Calculated properties

InGaZnO4 (amorphous, low density, 4.75 g/cm³), hydroxyl's O at interstitial H (charge +1) by r2SCAN ΔSCF (remark: a learned potential made the glass; without the cell's charged background, about 0.2 eV higher per unit of positive charge; some sites aren't minima in HSE06; some sites include a lasting rearrangement of the glass) → core-level O 1s binding-energy shift (relative to its element's mean in the defect-free film, mean over 33 sites) 1.70 eV, core-level O 1s binding-energy shift (relative to its element's mean in the defect-free film, lowest of 33 sites) 0.92 eV, core-level O 1s binding-energy shift (relative to its element's mean in the defect-free film, highest of 33 sites) 2.30 eV
h-boron nitride, O_N-O_N associate, at the measured lattice, charge 0, atom: O with 2 B at 1.36 to 1.40 Å, part of the defect by PBEsol ΔSCF on r2SCAN geometries (remark: such values missed their lab check) → core-level O 1s binding-energy shift (relative to O on N's site at charge +1) -4.09 eV
amorphous In-Zn oxide (In:Zn = 5:1), O atom (neighbours Zn at 2.00 Å (which has 4 O), In at 2.10 Å (6 O), In at 2.12 Å (5 O); 3.22 Å from the defect) at an O vacancy holding one H (charge +1; as H on metal; the missing O was bonded to 3 In and 1 Zn; nearest metals In at 2.1 Å, In at 2.2 Å, In at 2.6 Å, Zn at 3.3 Å and In at 3.4 Å) by r2SCAN ΔSCF (remark: not checked against measurements; a learned potential made the glass; without the cell's charged background, about 0.2 eV higher per unit of positive charge) → core-level O 1s binding-energy shift (relative to its element's mean in the defect-free film) 0.00 eV
Mo(110)/m-HfO2(010)/Mo(110) MIM structure with 5.6 added oxygen atoms per nm², O atom (bonded to 4 Hf at 2.12 to 2.21 Å; 2.6 Å from the defect's centre; 4.2 Å into the monoclinic HfO2(010) from the electrode's outer plane) at N on O's site (4.5 Å into the monoclinic HfO2(010) from the electrode's outer plane) in a stack by LAK ΔSCF on r2SCAN geometries (remark: atoms' shifts narrowly missed their lab check; one small model of the interface) → core-level O 1s binding-energy shift (relative to the same atom without the defect) -0.23 eV
amorphous InZnO_x (In/Zn = 1/3), O atom (neighbours Zn at 1.95 Å (which has 4 O), Zn at 2.14 Å (5 O), In at 2.24 Å (5 O), In at 2.27 Å (6 O)), pristine structure from quench run 6 by r2SCAN ΔSCF (remark: not checked against measurements; a learned potential made the glass) → core-level O 1s binding-energy shift (relative to its element's mean in the defect-free film) -0.02 eV
pristine Si0.5Ge0.5(100) with buckled dimers in a p(2×2) arrangement, O atom (bonded to C, and to Si of the surface) of intact adsorbed CO2, surface coverage 0.82 nm⁻² by HSE06 ΔSCF on r2SCAN+rVV10 geometries (remark: not checked against measurements; one random arrangement of the alloy) → core-level O 1s binding-energy shift (relative to O bonded to C in gaseous CO2) -5.01 eV
amorphous HfO2 sandwiched between TiN(001) electrodes, O atom (bonded to 3 Hf at 2.01 to 2.20 Å; 3.1 Å from the defect's centre; 4.3 Å into the amorphous HfO2 from the electrode's outer plane) at interstitial N (2.2 Å into the amorphous HfO2 from the electrode's outer plane) in a stack by LAK ΔSCF on r2SCAN geometries (remark: atoms' shifts narrowly missed their lab check; one small model of the interface; the stack has a lower, rebuilt form; includes a wider rearrangement of the stack; the shift's zero is unsure by a few tenths of an eV) → core-level O 1s binding-energy shift (relative to the mean line 3 to 5.5 Å from the metal in the amorphous HfO2 without the defect) -0.96 eV
a-ZrO2 on a-SiO2, O atom (bonded to 3 Zr at 1.97 to 2.17 Å; 3.3 Å from the defect's centre; 1.5 Å into the amorphous ZrO2 from the interface) at an O vacancy (charge 0; 2.8 Å into the amorphous ZrO2 from the interface) in a stack by PBEsol ΔSCF on HSE06 geometries (remark: atoms' shifts narrowly missed their lab check; one small model of the interface; includes a wider rearrangement of the stack; atoms move off their sites) → core-level O 1s binding-energy shift (relative to the mean line inside the amorphous ZrO2 without the defect) 0.04 eV, initial-state part of the O 1s shift (relative to the mean line inside the amorphous ZrO2 without the defect) -0.07 eV, final-state (screening) part of the O 1s shift (relative to the mean line inside the amorphous ZrO2 without the defect) 0.11 eV
hydroxylated α-Al2O3(0001), with 15.3 bridging OH per nm², O atom (in C4H10AlO; bonded to C and Al; accepting an H bond from O) of the adsorbed product of the step O-AlEt2* + H2O2 → O-AlEt(OEt)* + H2O (earlier: AlEt3 monomer binds at O-H and loses Et as C2H6), coverage 0.73 per nm² by PBEsol ΔSCF on r2SCAN+rVV10 geometries (remark: not checked against measurements; the product may have lower forms) → core-level O 1s binding-energy shift (relative to O bonded to H and O in gaseous H2O2) -5.62 eV
a-Al2O3 on a-In3GaZn2O8, O atom (bonded to 1 H at 0.98 Å, 1 Zn at 2.00 Å and 2 In at 2.11 to 2.50 Å; bonded to the added H; 6.6 Å into the amorphous In3GaZn2O8 from the other interface) at W on In's site with added H (charge +4; 7.1 Å into the amorphous In3GaZn2O8 from the interface) in a stack by PBEsol ΔSCF on HSE06 geometries (remark: atoms' shifts narrowly missed their lab check; one small model of the interface; includes a wider rearrangement of the stack) → core-level O 1s binding-energy shift (relative to the mean line inside the amorphous In3GaZn2O8 without the defect) 2.26 eV, initial-state part of the O 1s shift (relative to the mean line inside the amorphous In3GaZn2O8 without the defect) 1.71 eV, final-state (screening) part of the O 1s shift (relative to the mean line inside the amorphous In3GaZn2O8 without the defect) 0.55 eV
nitrided SiO2 on 4H-SiC(11-20), O atom (bonded to 2 Si at 1.60 to 1.62 Å with an angle of 123°; 5.4 Å from the defect's centre; 3.3 Å into the amorphous SiO2 from the other interface) at interstitial H (charge -1; 3.5 Å into the amorphous SiO2 from the interface) in a stack by HSE06 ΔSCF (remark: atoms' shifts narrowly missed their lab check; one small model of the interface) → core-level O 1s binding-energy shift (relative to the same atom without the defect) -0.53 eV
amorphous In-Ga-Zn-O (In:Ga:Zn = 1:3:2), O atom (neighbours Ga at 1.83 Å (which has 4 O), Ga at 1.86 Å (4 O), Zn at 1.99 Å (4 O)), pristine structure from quench run 8 by HSE06 ΔSCF on r2SCAN geometries (remark: not checked against measurements; a learned potential made the glass) → core-level O 1s binding-energy shift (relative to its element's mean in the defect-free film) 0.20 eV